Crystal & Symmetry & Case & Functional & Calculated smallest direct gap [eV] \\
\hline
GaAl$_{2}$Sb$_{2}$As(100) surface & Imm2, orthorhombic & 4.3 Å slab & HSE06@PBE & 2.287 \\